DFT results

KSnHI₂ (P2₁/m, no. 11) by rVV10 => mean distance from the H site to its first shell of neighbours 1.876 Å